First-principles data

Q: What does HSE06 hybrid DFT give for the orthorhombic Ti₂MoAl₃(100) surface in Cmmm (d_slab = 8.1 Å)?
A: The electronic DOS in a window of about ±0.2 eV centered on the Fermi energy is 0.353 states/eV per atom.

Task: estimate the r²SCAN+D3(BJ) result for rhombohedral CdHgS₂ in R-3m.
Answer: volume per atom 26 Å^3/atom